## monoclinic AlB$_3$N$_3$P (space group Cm)
DFT (LDA) results
lattice constant a: 19.81 Å
lattice constant b: 2.670 Å
lattice constant c: 5.177 Å
density: 3.293 g/cm³
mean distance to the nearest neighbour: 1.623 Å
β of the conventional cell: 102.7 °

## B2PN (space group P-4m2)
DFT-HSE06 results
calculated smallest direct gap: 1.361 eV

## tetragonal YAlN$_2$ (space group P4/mmm)
DFT-PBEsol results
elastic constant C13: 101.8 GPa
elastic constant C33: 364.4 GPa
elastic constant C44: 147.3 GPa
Poisson's ratio (Hill average): 0.201
longitudinal speed of sound in a polycrystal: 8.627 km/s
transverse speed of sound in a polycrystal: 5.280 km/s

## BaPbSn2O6 (space group Amm2), +1.6% biaxial strain in the (001) plane
MS2 results
calculated band gap: 0.84 eV

## trigonal AlB$_2$N$_3$ (space group P3m1)
rev-vdW-DF2 results
remark: doubtful: the cell's symmetry or starting geometry may have kept it from a lower structure
density of states within about 0.4 eV of the Fermi level: 0.197 states/eV per atom

## L12 Pt$_3$Fe (space group Pm-3m)
PW91 results
remark: not the ground state
magnetic moment: 1.05 μB per atom
experimental value: Pt3Fe (disordered, Fm-3m): saturation moment per atom 1 μB (disordered by plastic deformation, 24.9 at.% Fe)

## trigonal Ti$_2$Si$_3$C$_5$ (space group P3m1), uniaxial [1-100] strain of +2.4%, laterally clamped
DFT-PBEsol results
electron effective mass: 0.83 electron masses

## hexagonal PbZnTe$_2$ (space group P-6m2), P = 1 GPa
PBE+D3(BJ) results
volume: 34.3 Å³ per atom

## rhombohedral gallium orthoborate (space group R-3c), in the AlBO$_3$ lattice
DFT-PBEsol results
remark: doubtful
hole mass (harmonic mean over directions): 1.394 m_e

## RhCuAl (space group Fmmm)
DFT (LDA) results
calculated band gap: 0.00 eV

## Pb4Sn2Se4TeS (space group Amm2)
DFT-PBEsol results
formation energy: -0.45 eV per atom

## monoclinic SnSi$_3$C$_2$Ge$_2$ (space group Pm)
PET-OMAD-S (machine-learned potential) results
shear modulus (Hill average): 54.51 GPa
Young's modulus (Hill average): 137.3 GPa